## Pd4SnSi in Pmc21
r2SCAN+rVV10 results
volume per atom: 15.7 Å³ per atom